Crystal; Space group; Case; Method; Result; experimental value
CaIn₂Bi intermetallic; P4/mmm; -; r2SCAN+rVV10; "ρ 7.24 g cm⁻³; energy relative to competing phases 38 meV/atom; cohesive energy 2.97 eV atom⁻¹; N(E_F) 0.38 per eV per atom"; -
cubic scandium oxide; -; gap: HSE06, wavelength: 589, thickness: 500; an independent-particle absorption spectrum (r2SCAN+rVV10, shifted to HSE06's gap); "calculated offset of the absorption edge above E_g 0.57 eV; n(589 nm) 2.02; birefringence at 589 nm 0.000"; refractive index = 1.994 (at 589 nm)